DFT-PBEsol predicts that the (10-12) surface of CaAuP [P63/mmc] has a surface formation energy of 0.82 J/m2.
DFT-r2SCAN predicts that tetragonal Al7ZnSr2 (110) [No. 115] has a surface formation energy of 1.00 J/m2.
DFT-r2SCAN predicts that cubic AuMgSb (331) [No. 216] has a surface formation energy of 0.71 J/m2.
r²SCAN+rVV10 gives a (10-14) slab of icosahedral boron arsenide (B6As) (remark: may be polar) a surface formation energy of 2.97 J/m2.
r²SCAN+rVV10 predicts that kesterite-type ZnCu2SiTe4 (100) has a surface formation energy of 0.72 J/m2.
DFT-r2SCAN gives tetragonal Nb5Si3 (103) [No. 140] a surface formation energy of 2.70 J/m2.
DFT-r2SCAN gives monoclinic Mn3O6H (401) [No. 8] (remark: may be polar) a surface formation energy of 0.83 J/m2.
DFT-r2SCAN predicts that cubic Fe16Hf6Si7 (100) [No. 225] has a surface formation energy of 2.18 J/m2.
DFT-r2SCAN gives trigonal CrNaRbO4 (10-11) [No. 159] (spin polarization neglected) a surface formation energy of 0.31 J/m2.
DFT-r2SCAN predicts that the (100) surface of LiTi3O6 [Cm] has a surface formation energy of 1.03 J/m2.
r²SCAN+rVV10 gives tetragonal InAs2Te (210) [No. 123] (remark: perhaps lowered by a distortion) a surface formation energy of 0.17 J/m2.
r²SCAN+U gives cubic Cr2MnO4 (100) [No. 227] a surface formation energy of 1.52 J/m2.
r²SCAN+rVV10 predicts that tetragonal Pb4NaS5 (110) [No. 87] has a surface formation energy of 0.48 J/m2.
DFT-r2SCAN predicts that the (10-10) surface of Sc2Cu17 [P63/mmc] has a surface formation energy of 1.55 J/m2.
r²SCAN+rVV10 gives orthorhombic Ca7Sb3O2 (010) [No. 65] a surface formation energy of 0.31 J/m2.
DFT-r2SCAN predicts that the (021) surface of Sr2CdAs2 [Cmc21] (remark: may be polar) has a surface formation energy of 0.77 J/m2.